PBEsol run on tetragonal Ni6GeTe2 in No. 107 finished: DOS near EF (about ±0.2 eV) = 0.607 states/eV per atom, G_VRH = 53.59 GPa, Young's modulus E in the Hill approximation = 142.0 GPa, second-order elastic constant C11 = 202.9 GPa, second-order elastic constant C12 = 82.52 GPa, second-order elastic constant C13 = 114.9 GPa
PBEsol run on orthorhombic MnTiO4 in No. 66, V_Mn^{0}, 36-atom cell, μi = μi(pure element) finished: energy of formation = 6.70 eV
HISS run on CsMnBiCl6 in P312, (11-20) surface, 13.7 Å film finished: net spin moment = 0.56 μB per atom
HSE06+D3(BJ) run on triclinic In2Te3 in No. 1, Al_In (4-fold site), substitution level 1/14 (remark: doubtful: the cells may differ in a second way, such as a distortion that only some of them made, so their differences needn't come from the stated change) finished: theoretical largest gap near EF = 1.203 eV, theoretical occupied-unoccupied gap = 1.203 eV [measured: undoped In2Te3 (α, F-43m): band gap 1.2 eV (0 K)]